Simulation summary

formula & symmetry & functional & result \\
\hline
PdAlO2 & R-3m & r2SCAN & CIELAB lightness 61; CIELAB red-green coordinate a* 6; CIE 1976 b* coordinate -1; CIELAB chroma C* 6 \\
Zr2GaN & P63/mmc & r2SCAN & Bader volume averaged over Zr sites 14.2 Å3; Bader volume averaged over Ga sites 23.6 Å3; Bader volume averaged over N sites 12.4 Å3 \\